{"formula": "GeSb2Te4", "sg": "R-3m", "xc": "HSE06+D3", "magnetic moment [μ_B/atom]": 0.00}
{"formula": "ScBa5O6", "sg": "C2/m", "xc": "r²SCAN", "magnetic moment [μ_B/atom]": 0.00}
{"formula": "ZnBaO2", "sg": "P3_121", "xc": "PBE0", "magnetic moment [μ_B/atom]": 0.00}
{"formula": "V7Ge", "sg": "Im-3m", "xc": "r2SCAN+rVV10", "magnetic moment [μ_B/atom]": 0.00}
{"formula": "olivine-type Mg2GeSe4", "xc": "r2SCAN+rVV10", "magnetic moment [μ_B/atom]": 0.00}
{"formula": "BaSrDy4O8", "sg": "Pmc21", "xc": "r²SCAN", "remark": "4f moments left out", "magnetic moment [μ_B/atom]": 0.00}
{"formula": "Al3Fe3Tc2", "sg": "Immm", "xc": "r²SCAN", "magnetic moment [μ_B/atom]": 0.00}
{"formula": "IrLa6O12", "sg": "R-3", "xc": "r²SCAN", "magnetic moment [μ_B/atom]": 0.00}
{"formula": "HgAg2SiSeS3", "sg": "Pc", "xc": "r2SCANh", "magnetic moment [μ_B/atom]": 0.00}
{"formula": "GeTa2O6", "sg": "C2/c", "xc": "r2SCAN+rVV10", "magnetic moment [μ_B/atom]": 0.00}
{"formula": "Al3IrSc3Si2", "sg": "P-62m", "xc": "r²SCAN", "magnetic moment [μ_B/atom]": 0.00}
{"formula": "Mo5Ta6Hf", "sg": "Immm", "xc": "r²SCAN", "magnetic moment [μ_B/atom]": 0.00}